First-principles data

Ir$_3$Rh in I4/mmm, V$_{Rh}^{0}$, 32-atom cell, Rh-rich / DFT (LDA) (remark: doubtful: it includes the strain energy of another functional's geometry) / formation enthalpy 2.83 eV
NiGa2S4, neutral Ga vacancy in a sheet, 28-atom cell, from the pure elements / MACE-MPA-0 (machine-learned potential) / formation enthalpy 2.36 eV